Task: estimate the LDA (VWN) result for MgZr4Cu (P4/mmm).
Answer: D(E) averaged from about 0.2 eV below to about 0.2 eV above EF 0.801 states/eV per atom

Q: What does HSE give for NiAu2CuSn2 (Immm) (at 8 GPa)?
A: The D(E) averaged from about 0.2 eV below to about 0.2 eV above EF is 0.294 states/eV per atom.